clean p(2×2) Ge(100) with tilted (buckled) surface dimers and adsorbed PCl$_3$, coverage 0.78 per nm², intact
functional: r²SCAN+rVV10
remark: at best metastable, as a reacted form is lower in r2SCAN+rVV10
net Bader charge of the adsorbate: -0.01 e
adsorption-induced change in vacuum level, ΔE$_{vac}$: -0.38 eV

HfCp2Cl2 adsorbed on Co(0001), with a full layer of H in fcc hollows, coverage 1.19 per nm², intact
functional: r²SCAN+rVV10
net Bader charge of the adsorbate: -0.02 e
adsorbate-induced work-function shift, Δφ: 0.19 eV
adsorbate spin magnetic moment from Hirshfeld partitioning (absolute value): 0.00 μ_B